First-principles data

Formula  Symmetry  Case  Functional  Remark  Result
CuO4Sr2Zn  Amm2  -  hybrid DFT (HSE06)  -  max. atomic spin moment ms 0.731 μB; energy of mixing ΔE_mix (reference states: SrZnO2 and SrCuO2, both in space group Cmcm) -3.369 meV per atom
Cl6LiOs  P-1  -  M08-SO  -  max. atomic spin moment ms 2.534 μB
C6Mn2N6Ru  P-31m  -  hybrid DFT (HSE06)  not the ground state  max. atomic spin moment ms 4.501 μB
Ba2BiO6Os  R-3  P = 6 GPa  AM05  not the ground state  max. atomic spin moment ms 1.959 μB